| Formula | Symmetry | System | Method | max. displacement of host atoms [angstrom] |
|---|---|---|---|---|
| indium aluminum nitride InAl2N3 | P3m1 | neutral fluorine interstitial, supercell size: 36 atoms | r²SCAN | 0.139 |
| intermetallic BaHg | Pm-3m | neutral mercury interstitial, supercell size: 32 atoms | GGA-PBEsol | 0.639 |
| 1T-titanium(IV) selenide | - | neutral oxygen interstitial, supercell size: 27 atoms | PBE+D3(BJ) | 0.889 |
| nickel platinum fluoride NiPtF6 | R-3 | neutral hydrogen interstitial, supercell size: 32 atoms | GGA-PBEsol | 0.268 |
| Ge1 O4 Sn1 | Cmmm | neutral fluorine interstitial, supercell size: 24 atoms | GGA-PBE | 0.917 |
| ZrO2 | P42/nmc | neutral O vacancy, 24-atom cell | r²SCAN | 0.086 |
| gallium aluminum arsenide Ga2AlAs3 | P3m1 | neutral arsenic interstitial, supercell size: 24 atoms | GGA-PBEsol | 0.990 |
| intermetallic SrZn13 | Fm-3c | neutral zinc interstitial, supercell size: 28 atoms | GGA-PBEsol | 1.123 |
| gallium aluminum tin oxide Ga2Al2SnO8 | C2/m | neutral oxygen vacancy (site 3 of 4), supercell size: 39 atoms | r²SCAN | 0.171 |
| B1 indium mononitride | - | neutral hydrogen interstitial, supercell size: 32 atoms | GGA-PBEsol | 0.286 |
| strontium calcium ruthenium oxide SrCaRu2O6 | Amm2 | neutral oxygen vacancy (site 2 of 4), supercell size: 30 atoms | GGA-PBEsol | 0.092 |
| copper iron hafnium oxide CuFeHf2O6 | R3 | neutral hafnium interstitial, supercell size: 40 atoms | GGA-PBE | 3.200 |
| scheelite-type bismuth orthoarsenate | - | neutral copper interstitial, supercell size: 24 atoms | GGA-PBEsol | 0.452 |
| alpha-tungsten silicide | - | neutral carbon interstitial, supercell size: 27 atoms | LDA | 0.234 |
| SrSnS3 | Pnma | neutral Sn-on-S antisite (next to 1 Sn), 40-atom cell | r²SCAN | 0.409 |
| hexagonal zinc monosulfide | - | neutral fluorine interstitial, supercell size: 36 atoms | GGA-PBE | 0.200 |